DFT results

We ran r2SCAN meta-GGA on Zn11CuCa [C2/m] and found that its V_zz at the Ca nucleus is -0.50 ×10²¹ V/m², its EFG asymmetry parameter η at the Ca site is 0.71, its magnitude of e²qQ/h at the Ca site is 0.491 MHz, its highest nuclear quadrupole resonance frequency of calcium is 0.100 MHz, its V_zz at the Cu nucleus is -0.44 ×10²¹ V/m² and its EFG asymmetry parameter η at the Cu site is 0.49.

We ran r2SCAN meta-GGA on Cu5NiGe2 [Pbam] and found that its unscreened plasma energy of the conduction electrons is 6.43 eV, its minimum Drude plasma frequency over polarization directions is 6.08 eV, its lowest plasmon energy ħω_pl is 17.25 eV, its plasmonic quality factor −ε_1/ε_2 at 633 nm is 1.0, its solar absorptance at zero transmittance is 28 % and its daylight transmission at 10 nm thickness is 36 %.

When Zn4NiY5 [P4/mmm] is calculated with r2SCAN meta-GGA, the real part of the relative permittivity at 633 nm is 1.4 and the ε″(633 nm) is 14.

We ran r2SCAN meta-GGA on NiCo2MnTe6 [R3] and found that its density of electronic states at ε_F is 0.37 per eV per atom.